Computed values

rev-vdW-DF2 predicts that AlH3Cl(ads) → AlH3(ads) + Cl(ads) on RhAl(110) with mixed Al/Rh termination (remark: this method puts whole depositions too far uphill) has a reaction energy E_rxn, non-interacting separate adsorbates of 0.22 eV.

optB88-vdW//rev-vdW-DF2 predicts that CH3CHCHC(ads) → CH2CHCHC(ads) + H(ads) on NiAl(110) with mixed Al/Ni termination (remark: not checked against measurements) has a reaction energy E_rxn, non-interacting separate adsorbates of 0.37 eV.

r²SCAN+rVV10 predicts that the reaction Co(C5H5)(CO)* → Co(C5H5)* + CO* (further dissociation; following CoCp(CO)2 → Co(C5H5)(CO)* + CO*; the grafted Co is bonded to three Ir of the surface) on bare Ir(111) (1.02 nm² cell) (remark: not checked against measurements; a structure isn't fully relaxed; other bonds change too; the initial surface has a lower form) has a net energy change on reaction, ΔE of -0.80 eV.

optB88-vdW//r²SCAN+rVV10 gives the reaction BuPO3H2 → O2P(OH)Bu* + H* (by O-H scission, with the H going to the surface's N; BuPO3H2 = butylphosphonic acid) on clean TiN(100) (slab cell with a surface area of 1.16 nm²) (remark: not checked against measurements) a reaction energy before product desorption, relative to the separated reactants of -2.50 eV.

rev-vdW-DF2 predicts that the fragmentation of adsorbed Mo(CO)4 into Mo(CO)3 and CO adspecies on Si-terminated t-MoSi2(112) (remark: this method puts whole depositions too far uphill) has a reaction energy E_rxn, non-interacting separate adsorbates of -0.26 eV.

PBE0-D3(BJ) on r²SCAN+rVV10 geometries gives the reaction Si-N + HF → Si-F + H-N of one molecule with one Si-N bond in Si44N62H26 supercell representing amorphous SiN:H with 20 at% H (at one 1.78 Å bond chosen for a low-lying TS, where the attacked Si has 4 N neighbors and the leaving N has 1 H and 2 Si, at 112° and 133° to the bond) (remark: the same calculation in r2SCAN+rVV10 missed its lab check on reaction energies; the glass is a bond-switching model; the attacked bond doesn't fully break) a reaction energy relative to the gas-phase molecule and the pristine glass (negative = exothermic) of -0.62 eV.

r²SCAN+rVV10//rev-vdW-DF2 gives the surface reaction CH3CN(ads) + O(ads) → CH2CN(ads) + OH(ads) on Mo(110) (remark: not checked against measurements) a reaction energy E_rxn, non-interacting separate adsorbates of 1.35 eV.

rev-vdW-DF2 on r²SCAN+rVV10 geometries gives the reaction Si-O + H2 → Si-H + H-O of one molecule with one Si-O bond in fluorosilicate glass (SiOF) with 7% F (modelled as Si36F8O68) (at one 1.63 Å bond picked for a low product, with the attacked Si bonded to 4 O, and the leaving O to 2 Si at an angle of 123° to the bond) (remark: the same calculation in r2SCAN+rVV10 missed its lab check on reaction energies; the glass is a bond-switching model) a reaction energy relative to the gas-phase molecule and the pristine glass (negative = exothermic) of 0.66 eV.